[r2SCAN on r2SCAN+rVV10 geometries] clean m-HfO₂(001), surface O atom (bonded to Hf, and to O of the adsorbate; 0.7 Å above the adsorbate-free surface's top heavy atom) beside reacted O3 (split into O2 (on Hf) and O (on Hf and O)), coverage 0.95 per nm² (remark: the surface is metastable, as it has a lower form; other products may be lower; less sure, as electrons probably drifted into a level that the hole pulls down): O Bader charge (core-hole state, incl. hole charge) = -0.23 e